Calculated properties

## Y4IrTeSe2 (space group P2/m)
r²SCAN+rVV10 results
states at the Fermi level: 0.47 per eV per atom

## cubic intermetallic Ti6ZnIn (space group Pm-3)
r2SCAN results
states at the Fermi level: 0.55 per eV per atom

## orthorhombic Ba2ReO3N (space group Cmcm)
r2SCAN results
states at the Fermi level: 0.32 per eV per atom

## tetragonal intermetallic SrRhPdSn2 (space group P4/nmm)
r2SCAN results
states at the Fermi level: 0.53 per eV per atom

## EuZnGe (space group P63/mmc)
r2SCAN results
states at the Fermi level: 0.52 per eV per atom

## Co2CrGa (space group P4/mmm)
r2SCAN results
states at the Fermi level: 0.65 per eV per atom

## cubic intermetallic ZrVZn4 (space group F-43m)
r2SCAN results
states at the Fermi level: 0.36 per eV per atom

## ZrMn3Rh4 (space group Im-3m)
r2SCAN results
states at the Fermi level: 0.45 per eV per atom

## Chevrel-phase TlMo6Se8
r2SCAN results
states at the Fermi level: 0.59 per eV per atom

## CoFeRhS4 (space group P4122)
r2SCAN results
states at the Fermi level: 0.11 per eV per atom

## tetragonal KRu4O8 (potassium ruthenium oxide) (space group I4/m)
r2SCAN results
states at the Fermi level: 0.30 per eV per atom

## Mn6NiRh (space group P4/mmm)
r2SCAN results
states at the Fermi level: 0.48 per eV per atom

## monoclinic Cr5S8 (chromium sulfide) (space group C2/m)
r2SCAN results
states at the Fermi level: 0.20 per eV per atom

## monoclinic Ba2GaSb2 (barium gallium antimonide) (space group C2/m)
r²SCAN+rVV10 results
states at the Fermi level: 0.62 per eV per atom

## triclinic Bi2Pd3RhO8 (bismuth palladium rhodium oxide) (space group P-1)
r2SCAN results
states at the Fermi level: 0.26 per eV per atom

## tetragonal Cr2Cu2As3O (space group P4/nmm)
r²SCAN+rVV10 results
states at the Fermi level: 0.38 per eV per atom